Calculated properties

At the r2SCAN level, substitutional Si on the Ge site in Cu₂GeS₂Te₂Zn in Fmm2, orthorhombic (1/4 substitution) shows a density of states within about 0.4 eV of the Fermi level of 0.105 states/eV per atom. According to GAM, a neutral Ni-on-Sn antisite defect in NiSn₂Y₆ in P6̄2m, hexagonal (27-atom host supercell) has a density of states within about 0.4 eV of the Fermi level of 1.271 states/eV per atom and a largest spin moment on one atom of 0.000 μB. According to r2SCAN, a neutral Au vacancy in AgAu₃In₃Pd₂ in P6̄2m, hexagonal (27-atom host supercell) has a density of states within about 0.4 eV of the Fermi level of 0.351 states/eV per atom. According to GAM, In substituting for Ge in LaIr2SnGe in P4/nmm (1 in 8) has a density of states within about 0.4 eV of the Fermi level of 0.682 states/eV per atom. According to HSE06, a neutral C vacancy in C₂GaSbSc₄ in P6̄m2, hexagonal (32-atom host supercell) has a density of states within about 0.4 eV of the Fermi level of 0.327 states/eV per atom. At the r²SCAN+SOC level, GaZnZr₄ in I422, tetragonal shows a density of states within about 0.4 eV of the Fermi level of 0.920 states/eV per atom. At the HSE03 level, substitutional Fe on the Ru site (next to 7 Ru and 6 Si) in Ru₅Si₃ in Pbam, orthorhombic (1/20 substitution) shows a density of states within about 0.4 eV of the Fermi level of 0.426 states/eV per atom, a spin polarisation near the Fermi level of 0.98 %, a net spin moment of the cell of 3.311 μB and a largest spin moment on one atom of 3.253 μB. At the r2SCAN level, a neutral Ti vacancy (site 1 of 3) in N₇Nb₂Ta₂Ti₃ in Cm, monoclinic (42-atom host supercell) shows a density of states within about 0.4 eV of the Fermi level of 0.426 states/eV per atom. At the PBEsol level, AlNZr₂ in C2/m, monoclinic shows a density of states within about 0.4 eV of the Fermi level of 0.379 states/eV per atom, a shear modulus (Hill average) of 85.91 GPa, a Young's modulus (Hill average) of 215.5 GPa, a Poisson's ratio (Hill average) of 0.254, a longitudinal speed of sound in a polycrystal of 6.726 km/s and a transverse speed of sound in a polycrystal of 3.862 km/s. At the HSE06 level, a neutral Hf-on-Ru antisite in HfRuPtSi2 in I-4m2 (45-atom cell) shows a density of states within about 0.4 eV of the Fermi level of 0.288 states/eV per atom. At the r2SCAN level, a neutral Cu-on-Ce antisite defect in Heusler CeCu₂In (32-atom host supercell) shows a density of states within about 0.4 eV of the Fermi level of 0.739 states/eV per atom, a spin polarisation near the Fermi level of 40.09 % and a largest spin moment on one atom of 0.789 μB. At the PBEsol level, Hf substituting for Ca (next to 3 Ga, 7 In and 3 Pt) in Ca2Pt2In3Ga in Cm (1 in 8) shows a density of states within about 0.4 eV of the Fermi level of 0.424 states/eV per atom.